{"compound": "ZnO", "system": "Li at an interstitial site neighboring Mg replacing Zn (Li_i–Mg_Zn), charge +1, atom: Li with 3 O at 1.92 to 1.93 Å and 6 Zn at 2.39 to 2.48 Å, part of the defect", "method": "PBEsol ΔSCF on r²SCAN geometries", "remark": "such values missed their lab check, which had only other elements", "core-level Li 1s binding-energy shift (relative to Li on Zn's site at charge -1) [eV]": 2.37}